Q: What does RPBE + transition-state theory with a kT/h prefactor give for a Si dangling bond backed by two C and one N near the nitrided SiO2/4H-SiC(11-20) interface (0.6 Å into the 4H-SiC from interface 2, total charge 0, reaction: Si-H → H in one of that atom's back bonds) (remark: one path at one site in one model; the same calculation in HSE06 missed its lab check)?
A: The log10(kf/s⁻¹) with zero-point energy correction at 125 °C is -23.4, the log10(kf/s⁻¹) with zero-point energy correction at 400 °C is -8.3, the log10 k_−1 (k_−1 in s⁻¹, reverse step, ZPE-corrected) at 125 °C is 8.9 and the log10 k_−1 (k_−1 in s⁻¹, reverse step, ZPE-corrected) at 400 °C is 10.8.

Task: estimate the HSE06 + transition-state theory with a kT/h prefactor result for a-Al2O3/a-InGaZnO4 interface with a nearby oxygen vacancy (2.0 Å into the amorphous Al2O3 from interface 2, total charge +2, reaction: H in the O vacancy + H on a nearby anion → the vacancy + H2) (remark: one path at one site in one model; may include a change elsewhere in the stack; the reactants have a lower arrangement; not checked against measurements).
Answer: log10(kf/s⁻¹) with zero-point energy correction at 125 °C 10.0 and log10(kf/s⁻¹) with zero-point energy correction at 400 °C 11.4

Task: estimate the RPBE + transition-state theory with a kT/h prefactor result for a threefold-coordinated Si atom (O_3≡Si•) near the interface of SiO2 on Si(001) (model 3) (3.6 Å into the amorphous SiO2 from interface 2, total charge 0, reaction: Si• + HF → Si-F + H) (remark: one path at one site in one model; the released atom ends up bonded, not free; not checked against measurements).
Answer: log10(kf/s⁻¹) with zero-point energy correction at 125 °C 3.6 and log10(kf/s⁻¹) with zero-point energy correction at 400 °C 7.6

Task: estimate the RPBE + transition-state theory with a kT/h prefactor result for a regular Al-O bond near the interface of Al2O3 on Ga-terminated GaAs(001) (1.2 Å into the amorphous Al2O3 from interface 1, the upper cation-terminated (001) face of GaAs against Al2O3, total charge 0, reaction: Al-O + H2O → Al-OH + H-O) (remark: one path at one site in one model; not checked against measurements).
Answer: log10(kf/s⁻¹) with zero-point energy correction at 125 °C 2.3 and log10(kf/s⁻¹) with zero-point energy correction at 400 °C 6.8